First-principles data

compound & case & functional & remark & result \\
\hline
w-aluminum nitride & interstitial P, charge state +5, free-carrier scattering neglected, defect concentration 1 × 10²⁰ cm⁻³ & r2SCAN + T-matrix and Boltzmann transport & this method missed its lab check on dopants that give free carriers; the defect's scattering is probably a little low; its structure depends on the supercell's size & lattice thermal conductivity at 300 K (perpendicular to c) 143 W/(m K); lattice thermal conductivity at 300 K (along c) 109 W/(m K) \\
aqueous-phase scission of the hafnium–oxygen bond in Hf(OH)$_{3}$-OHf(OH)$_{3}$ (a molecular model for HfO$_{2}$) by HF & with 4 extra explicit water molecules and 1 M etchant, route where the new group first attaches to the metal & PBE0-D3(BJ)/SMD//B3LYP-D4 & this method missed its lab check; the change with temperature is unreliable; the metal has fewer neighbors than in many solids, so may react far more easily than its film; the metal may hold too few waters; ωB97M-V's barriers on metals are below measured ones; forms with a further bridge, which can be much lower, were left out & log10 of the Eyring rate per bond in s⁻¹ (80 °C, 1 mol/L of etchant) 5.7 \\
amorphous SiO$_{2}$ with a surface OH density of 4.1 nm⁻² & band of the C-C stretch of CH3 bonded to C (mixed with the C-C stretch of CH2 bonded to C and Si; one mode per cell) at the reacting site after the step O-H* + O-Si(nPr)Cl2* → (O)2Si(nPr)Cl* + HCl (earlier: Si(nPr)Cl3 binds at O-H and loses Cl as HCl), 1.5 nm² per periodic cell & r2SCAN+rVV10 & not checked against measurements; one small patch, and a learned potential made the glass; the product may have lower forms & infrared intensity (per cell, field normal to the surface) 5.1 km/mol \\
amorphous In-Ga-Zn oxide (In:Ga:Zn = 1:1:2) & Zn atom (neighbours O at 1.99, 1.99 and 2.02 Å; H at 1.66 Å; nearest metal Zn at 2.66 Å; 1.66 Å from the defect) at an O vacancy holding one H (charge -1; as H on metal; the missing O was bonded to 2 Ga and 1 Zn; nearest metals Ga at 1.5 Å, Ga at 1.7 Å, Zn at 2.1 Å, Zn at 3.2 Å and Zn at 3.4 Å) & HSE06 on r2SCAN geometries & such values missed their lab check; a learned potential made the glass; metals trap two of the electrons, and in HSE06 such forms are almost never as stable as charge +1 & quadrupole coupling C_Q of ⁶⁷Zn 20.3 MHz; field-gradient asymmetry η 0.86 \\